Al3InSb4 (Pm)
functional: PBE
volume: 31.7 Å3/atom